{"compound": "K3 Se1 Ta1 Te3", "space_group": "R3m", "system": "uniaxial strain ∥ [1-100]: +1.6%", "method": "HSE06", "remark": "without LO-TO splitting", "highest Γ-point phonon frequency [cm⁻¹]": 285}
{"compound": "Al2 As7 In5", "space_group": "R3m", "method": "PET-OMat-S (machine-learned potential)", "remark": "without LO-TO splitting", "highest Γ-point phonon frequency [cm⁻¹]": 344}
{"compound": "Al1 B2 Ga1 N4", "space_group": "Cm", "method": "PET-MAD-S 1.6 (machine-learned potential)", "remark": "without LO-TO splitting", "highest Γ-point phonon frequency [cm⁻¹]": 973}
{"compound": "Sr4N2HCl", "space_group": "R-3m", "method": "r²SCAN", "remark": "without LO-TO splitting", "highest Γ-point phonon frequency [cm⁻¹]": 776}
{"compound": "HfIrSi2", "space_group": "Pmn21", "method": "PBEsol", "remark": "without LO-TO splitting", "highest Γ-point phonon frequency [cm⁻¹]": 404}
{"compound": "Fe6Al3VSi2", "space_group": "Cmmm", "system": "+0.8% uniaxial strain along [001]", "method": "PET-OMat-S (machine-learned potential)", "remark": "without LO-TO splitting", "highest Γ-point phonon frequency [cm⁻¹]": 381}
{"compound": "N2 Ta1 Y1", "space_group": "R-3m", "method": "PBEsol", "remark": "without LO-TO splitting", "highest Γ-point phonon frequency [cm⁻¹]": 535}
{"compound": "La1 Mg2 O6 Ta1", "space_group": "C2/m", "method": "MACE-MPA-0 (machine-learned potential)", "remark": "without LO-TO splitting", "highest Γ-point phonon frequency [cm⁻¹]": 767}